Simulation summary

We ran PW91+SOC on SnSi3CGe3 (Amm2) (+1% uniaxial strain along [010]) and found that its calculated E_g is 0.00 eV.
When CuGa₂Sn (Pmm2) is calculated with DFT-PBEsol, the near-Fermi-level density of states (DOS, window half-width ≈ 0.2 eV) is 0.315 states/eV per atom.